[r²SCAN+rVV10] La-Sc-Au compound LaScAu [#129], (103) slab: surface energy σ = 1.26 J/m²